DFT results

Calculations on Ba2Pd2SiGe5 (Amm2) (+3.6% shear, axes [010] and [100]) with OFR2 yield a density of states within about 0.2 eV of the Fermi level of 0.357 states/eV per atom and a shear stress of 1.069 GPa.

Calculations on TiHfCAs (P-6m2) with DFT (PBEsol) yield a density of states within about 0.2 eV of the Fermi level of 0.594 states/eV per atom, a shear modulus (Hill average) of 83.22 GPa, a Young's modulus (Hill average) of 216.0 GPa, an elastic constant C11 of 234.8 GPa, an elastic constant C12 of 143.5 GPa and an elastic constant C13 of 137.3 GPa.

With r2SCAN meta-GGA, we obtain for CaCu2AlS4 (I-42m) (remark: doubtful: the average over energy may be far from the value at the Fermi level itself, and can even change the other way) a density of states within about 0.2 eV of the Fermi level of 0.389 states/eV per atom.

With r2SCAN+D4, we obtain for Au2Ga2Se3Te (R3m) a density of states within about 0.2 eV of the Fermi level of 0.344 states/eV per atom.

Calculations on VCo3Si4 (R3) with DFT (PBEsol) yield a density of states within about 0.2 eV of the Fermi level of 0.917 states/eV per atom, a shear modulus (Hill average) of 94.11 GPa, a Young's modulus (Hill average) of 245.4 GPa, an elastic constant C11 of 332.0 GPa, an elastic constant C12 of 122.1 GPa and an elastic constant C13 of 161.7 GPa.

With optB86b-vdW, we obtain for LaNi2Si2 (I4/mmm) a density of states within about 0.2 eV of the Fermi level of 0.775 states/eV per atom.

With r2SCAN meta-GGA, we obtain for Co2C (Pnnm) a density of states within about 0.2 eV of the Fermi level of 0.890 states/eV per atom.

Calculations on ScAg5Si (P4/mmm) with rSCAN yield a density of states within about 0.2 eV of the Fermi level of 0.485 states/eV per atom.

Calculations on Au2In (Fd-3m) with r2SCAN meta-GGA yield a density of states within about 0.2 eV of the Fermi level of 0.414 states/eV per atom.

With SCAN, we obtain for GaAlAsBi (P3m1) (on the lattice of GaAlAsSb) a density of states within about 0.2 eV of the Fermi level of 0.086 states/eV per atom.

Calculations on ZnAl2B6 (P6/mmm) (in the unit cell of MgAl2B6) with r2SCAN meta-GGA yield a density of states within about 0.2 eV of the Fermi level of 0.092 states/eV per atom.

Calculations on Y4AsP2Se (P2/m) (biaxial ε∥ = -1.5%, (001) plane) with BEEF-vdW yield a density of states within about 0.2 eV of the Fermi level of 0.224 states/eV per atom, an energy relative to the unstrained cell of 5.226 meV/atom and a mean in-plane stress, positive in tension of -2.371 GPa.

Calculations on TaNbSi2C4 (P3m1) with r2SCAN+rVV10 yield a density of states within about 0.2 eV of the Fermi level of 0.348 states/eV per atom.

With HISS, we obtain for Co3Si (P63/mmc) (-1.2% strain applied along the [0001] axis) a density of states within about 0.2 eV of the Fermi level of 0.430 states/eV per atom, an energy relative to the unstrained cell of 2.387 meV/atom and a uniaxial stress, positive in tension of -6.350 GPa.

Calculations on Nb2S (P4/nmm) (+2% strain applied along the [110] axis) with rVV10 yield a density of states within about 0.2 eV of the Fermi level of 0.680 states/eV per atom, an energy relative to the unstrained cell of 4.833 meV/atom and a uniaxial stress, positive in tension of 4.423 GPa.

Calculations on BaAgI5Br (P1) with DFT-LDA (remark: doubtful: the average over energy may be far from the value at the Fermi level itself, and can even change the other way) yield a density of states within about 0.2 eV of the Fermi level of 0.526 states/eV per atom.